First-principles data

zircon-type TbVO4 by HSE06 hybrid DFT => total magnetic moment per atom 1.00 μ_B/atom